{"formula": "SiGeC6", "sg": "P-4m2", "case": "(1+1) SL", "xc": "PBE", "elastic tensor component C33 [GPa]": 629.4, "elastic tensor component C44 [GPa]": 275.2, "νH": 0.147, "Vickers hardness (empirical model) [GPa]": 36.62, "longitudinal acoustic velocity (polycrystalline average) [km s⁻¹]": 11.71, "transverse acoustic velocity vT in polycrystalline form [km s⁻¹]": 7.532}